GGA-PBE predicts that Ti2SnO6 [C222, no. 21] has a calculated E_gap of 3.64 eV.

revPBE gives HfTiZr2S8 [C2/m] (remark: doubtful: the gap is so narrow that the bands may be crossed or inverted) a calculated E_gap of 0.10 eV.

r²SCAN+D3(BJ) predicts that Al8Te4Se3S [P3m1] has a calculated E_gap of 1.25 eV.

PW91 predicts that WTi3Si4 [Pmm2, no. 25] (+0.5% isotropic strain within the (010) plane) has a calculated E_gap of 0.00 eV.